Calculated properties

Crystal & Space group & Functional & Result \\
\hline
MAX-phase Ti$_2$GaC & - & r²SCAN & mean on site force constant (Ti) 254 N/m; mean on site force constant (Ga) 82 N/m; mean on site force constant (C) 269 N/m \\
V$_5$Si$_3$ & P6$_3$/mcm & r²SCAN & mean on site force constant (V) 207 N/m; mean on site force constant (Si) 225 N/m \\
MgMnHfSe$_4$ & Imma & r²SCAN & mean on site force constant (Mg) 87 N/m; mean on site force constant (Mn) 62 N/m; mean on site force constant (Hf) 138 N/m; mean on site force constant (Se) 107 N/m \\
Na$_5$PaS$_5$ & C2/m & r²SCAN & mean on site force constant (Na) 38 N/m; mean on site force constant (Pa) 252 N/m; mean on site force constant (S) 91 N/m \\
ordered Hg$_{0.2}$Cd$_{0.8}$Se & R3m & r²SCAN+rVV10 & mean on site force constant (Hg) 69 N/m; mean on site force constant (Cd) 89 N/m; mean on site force constant (Se) 115 N/m \\
Ag$_3$CuIn$_4$Te$_8$ & P$\bar{4}$ & r²SCAN+rVV10 & mean on site force constant (Ag) 54 N/m; mean on site force constant (Cu) 58 N/m; mean on site force constant (In) 112 N/m; mean on site force constant (Te) 111 N/m \\
ZnS$_2$O$_6$·6H$_2$O & P$\bar{1}$ & r²SCAN+rVV10 & mean on site force constant (Zn) 166 N/m; mean on site force constant (H) 276 N/m; mean on site force constant (S) 1160 N/m; mean on site force constant (O) 477 N/m \\
Zr$_5$CuSn$_3$ & P6$_3$/mcm & r²SCAN & mean on site force constant (Zr) 134 N/m; mean on site force constant (Cu) 64 N/m; mean on site force constant (Sn) 139 N/m \\
La$_2$CoAlO$_6$ & R$\bar{3}$ & r²SCAN+U & mean on site force constant (La) 190 N/m; mean on site force constant (Co) 471 N/m; mean on site force constant (Al) 290 N/m; mean on site force constant (O) 199 N/m \\
ordered Mg$_{0.5}$Cd$_{0.5}$S & P$\bar{4}$m2 & r²SCAN & mean on site force constant (Mg) 109 N/m; mean on site force constant (Cd) 97 N/m; mean on site force constant (S) 126 N/m \\
BaCa$_2$SbP & P4mm & r²SCAN+rVV10 & mean on site force constant (Ba) 45 N/m; mean on site force constant (Ca) 85 N/m; mean on site force constant (Sb) 57 N/m; mean on site force constant (P) 113 N/m \\
U$_2$ZrS$_5$ & Pnma & r²SCAN & mean on site force constant (U) 117 N/m; mean on site force constant (Zr) 169 N/m; mean on site force constant (S) 115 N/m \\
FeAsP & Pmn2$_1$ & r²SCAN & mean on site force constant (Fe) 294 N/m; mean on site force constant (As) 219 N/m; mean on site force constant (P) 228 N/m \\
Sr$_2$CoO$_2$Cl$_2$ & I4/mmm & r²SCAN+U & mean on site force constant (Sr) 101 N/m; mean on site force constant (Co) 171 N/m; mean on site force constant (O) 141 N/m; mean on site force constant (Cl) 54 N/m \\
MnSc$_2$ZrS$_6$ & R3 & r²SCAN & mean on site force constant (Mn) 65 N/m; mean on site force constant (Sc) 125 N/m; mean on site force constant (Zr) 163 N/m; mean on site force constant (S) 113 N/m \\
Sc$_5$Sb$_4$Te & I4/m & r²SCAN+rVV10 & mean on site force constant (Sc) 94 N/m; mean on site force constant (Sb) 126 N/m; mean on site force constant (Te) 104 N/m \\